Calculated properties

DFT (r2SCAN) run on Mg3AgAu5 (P63/mcm) finished: Ag 4d contribution to N(E_F) in states per eV per Ag atom = 0.043, Au 5d contribution to N(E_F) in states per eV per Au atom = 0.061
DFT (r2SCAN) run on Cr4RuIr (F-43m) finished: Cr 3d contribution to N(E_F) in states per eV per Cr atom = 0.74, Ru 4d contribution to N(E_F) in states per eV per Ru atom = 0.57, Ir 5d contribution to N(E_F) in states per eV per Ir atom = 0.51
r²SCAN+rVV10 run on TiSnS4 (C2/m) finished: Ti 3d contribution to N(E_F) in states per eV per Ti atom = 0.042, Sn 5s contribution to N(E_F) in states per eV per Sn atom = 0.025, Sn 5p contribution to N(E_F) in states per eV per Sn atom = 0.001, S 3p contribution to N(E_F) in states per eV per S atom = 0.047
DFT (r2SCAN) run on RhCuAg (P4/nmm) finished: Rh 4d contribution to N(E_F) in states per eV per Rh atom = 1.26, Cu 3d contribution to N(E_F) in states per eV per Cu atom = 0.18, Ag 4d contribution to N(E_F) in states per eV per Ag atom = 0.035
DFT (r2SCAN) run on La2RhPt3Sn4 (P-4m2) finished: La 5d contribution to N(E_F) in states per eV per La atom = 0.72, La 4f contribution to N(E_F) in states per eV per La atom = 0.089, Rh 4d contribution to N(E_F) in states per eV per Rh atom = 1.10, Pt 5d contribution to N(E_F) in states per eV per Pt atom = 0.29, Sn 5s contribution to N(E_F) in states per eV per Sn atom = 0.030, Sn 5p contribution to N(E_F) in states per eV per Sn atom = 0.37
DFT (r2SCAN) run on Li23Sr6 (Fm-3m) finished: Sr 4d contribution to N(E_F) in states per eV per Sr atom = 1.15
DFT (r2SCAN) run on Ba3Sr6Zn (P-3m1) finished: Ba 5d contribution to N(E_F) in states per eV per Ba atom = 0.70, Sr 4d contribution to N(E_F) in states per eV per Sr atom = 0.47, Zn 3d contribution to N(E_F) in states per eV per Zn atom = 0.003
DFT (r2SCAN) run on La2IrSn2 (C2/m) finished: La 5d contribution to N(E_F) in states per eV per La atom = 0.77, La 4f contribution to N(E_F) in states per eV per La atom = 0.077, Ir 5d contribution to N(E_F) in states per eV per Ir atom = 0.54, Sn 5s contribution to N(E_F) in states per eV per Sn atom = 0.027, Sn 5p contribution to N(E_F) in states per eV per Sn atom = 0.45
DFT (r2SCAN) run on La5RhGa2 (Pbam) finished: La 5d contribution to N(E_F) in states per eV per La atom = 0.90, La 4f contribution to N(E_F) in states per eV per La atom = 0.099, Rh 4d contribution to N(E_F) in states per eV per Rh atom = 0.18, Ga 4s contribution to N(E_F) in states per eV per Ga atom = 0.014, Ga 4p contribution to N(E_F) in states per eV per Ga atom = 0.60
DFT (r2SCAN) run on Sc6RhAl2 (P-62m) finished: Sc 3d contribution to N(E_F) in states per eV per Sc atom = 0.81, Rh 4d contribution to N(E_F) in states per eV per Rh atom = 0.22, Al 3p contribution to N(E_F) in states per eV per Al atom = 0.39
DFT (r2SCAN) run on BaSrAuGe2Si (Fmmm) finished: Ba 5d contribution to N(E_F) in states per eV per Ba atom = 0.26, Sr 4d contribution to N(E_F) in states per eV per Sr atom = 0.13, Au 5d contribution to N(E_F) in states per eV per Au atom = 0.020, Ge 4s contribution to N(E_F) in states per eV per Ge atom = 0.003, Ge 4p contribution to N(E_F) in states per eV per Ge atom = 0.13, Si 3p contribution to N(E_F) in states per eV per Si atom = 0.14
DFT (r2SCAN) run on Sr5PdPt (P21/m) finished: Sr 4d contribution to N(E_F) in states per eV per Sr atom = 0.50, Pd 4d contribution to N(E_F) in states per eV per Pd atom = 0.063, Pt 5d contribution to N(E_F) in states per eV per Pt atom = 0.066
DFT (r2SCAN) run on Nb13Rh3 (Amm2) finished: Nb 4d contribution to N(E_F) in states per eV per Nb atom = 0.67, Rh 4d contribution to N(E_F) in states per eV per Rh atom = 0.57
r²SCAN+rVV10 run on La4RhIrSe2 (P2/m) finished: La 5d contribution to N(E_F) in states per eV per La atom = 0.83, La 4f contribution to N(E_F) in states per eV per La atom = 0.082, Rh 4d contribution to N(E_F) in states per eV per Rh atom = 0.092, Ir 5d contribution to N(E_F) in states per eV per Ir atom = 0.081, Se 4p contribution to N(E_F) in states per eV per Se atom = 0.17
DFT (r2SCAN) run on CaCu2ZnGa (Imm2) finished: Ca 3d contribution to N(E_F) in states per eV per Ca atom = 0.44, Cu 3d contribution to N(E_F) in states per eV per Cu atom = 0.10, Zn 3d contribution to N(E_F) in states per eV per Zn atom = 0.011, Ga 4s contribution to N(E_F) in states per eV per Ga atom = 0.055, Ga 4p contribution to N(E_F) in states per eV per Ga atom = 0.73
DFT (r2SCAN) run on Ca2PdZn4Ge3 (P-4m2) finished: Ca 3d contribution to N(E_F) in states per eV per Ca atom = 0.36, Pd 4d contribution to N(E_F) in states per eV per Pd atom = 0.18, Zn 3d contribution to N(E_F) in states per eV per Zn atom = 0.011, Ge 4s contribution to N(E_F) in states per eV per Ge atom = 0.018, Ge 4p contribution to N(E_F) in states per eV per Ge atom = 0.30
DFT (r2SCAN) run on La5PdAg2 (Pbam) finished: La 5d contribution to N(E_F) in states per eV per La atom = 1.29, La 4f contribution to N(E_F) in states per eV per La atom = 0.13, Pd 4d contribution to N(E_F) in states per eV per Pd atom = 0.20, Ag 4d contribution to N(E_F) in states per eV per Ag atom = 0.066
DFT (r2SCAN) run on Y6Cu5 (Immm) finished: Y 4d contribution to N(E_F) in states per eV per Y atom = 0.88, Cu 3d contribution to N(E_F) in states per eV per Cu atom = 0.11
DFT (r2SCAN) run on ordered Na2Ba0.25Sr0.75 (P3m1) finished: Ba 5d contribution to N(E_F) in states per eV per Ba atom = 1.50, Sr 4d contribution to N(E_F) in states per eV per Sr atom = 0.94
DFT (r2SCAN) run on La2Co4GaAl (P-3m1) finished: La 5d contribution to N(E_F) in states per eV per La atom = 0.71, La 4f contribution to N(E_F) in states per eV per La atom = 0.059, Co 3d contribution to N(E_F) in states per eV per Co atom = 0.54, Ga 4s contribution to N(E_F) in states per eV per Ga atom = 0.019, Ga 4p contribution to N(E_F) in states per eV per Ga atom = 0.23, Al 3p contribution to N(E_F) in states per eV per Al atom = 0.27
DFT (r2SCAN) run on BaNi2Ge (Pmmn) finished: Ba 5d contribution to N(E_F) in states per eV per Ba atom = 0.41, Ni 3d contribution to N(E_F) in states per eV per Ni atom = 0.47, Ge 4s contribution to N(E_F) in states per eV per Ge atom = 0.024, Ge 4p contribution to N(E_F) in states per eV per Ge atom = 0.31
DFT (r2SCAN) run on L12 HfRh3 finished: Hf 5d contribution to N(E_F) in states per eV per Hf atom = 0.60, Rh 4d contribution to N(E_F) in states per eV per Rh atom = 0.68
DFT (r2SCAN) run on MgRh6GeAs3 (P-6m2) finished: Rh 4d contribution to N(E_F) in states per eV per Rh atom = 0.58, Ge 4s contribution to N(E_F) in states per eV per Ge atom = 0.028, Ge 4p contribution to N(E_F) in states per eV per Ge atom = 0.15, As 4s contribution to N(E_F) in states per eV per As atom = 0.055, As 4p contribution to N(E_F) in states per eV per As atom = 0.29
DFT (r2SCAN) run on Ti2NiIr (Fmmm) finished: Ti 3d contribution to N(E_F) in states per eV per Ti atom = 1.14, Ni 3d contribution to N(E_F) in states per eV per Ni atom = 0.75, Ir 5d contribution to N(E_F) in states per eV per Ir atom = 0.21